First-principles data

the Boltzmann equation for a metal (on r²SCAN's electron-phonon coupling, with PBEsol's spin-orbit correction) gives Ta3Mo (space group No. 71) an electronic mean free path ℓ at T = 300 K from r²SCAN, with any spin–orbit coupling correction included of 5.6 nm, a resistivity due to electron-phonon scattering at 300 K of 15.69 μΩ-cm, an electrical resistivity of a square nanowire 8 nm wide at 300 K (r2SCAN, with any SOC correction) of 16.3 μΩ-cm, a r2SCAN Drude scattering time τ of electrons at 300 K, including any SOC correction of 8.6 fs, a r2SCAN electrical resistivity anisotropy ratio (max/min, including any SOC correction) of 2.56 and a r2SCAN electron-phonon resistivity at 300 K in the lowest-resistivity direction, including any SOC correction of 10.59 μΩ-cm.
r2SCAN predicts that ScZr4Se8 (space group No. 166) has a V/N of 24 Å³/atom.